Calculated properties

crystal	symmetry	system	functional	remark	electronic density of states near the Fermi level (within about 0.2 eV) [states/eV per atom]
MoReS4	-	sheet, -1.6% biaxial strain in its plane	optB88-vdW	-	0.505
IrNi3Ge2Si2	I4mm, #107	-	DFT (PBEsol)	-	0.236
InGa2Sb2Bi	P3m1, #156	-	DFT (PBEsol)	doubtful	0.044
NiCoGeSi	P2_1, #4	-	WC	-	0.450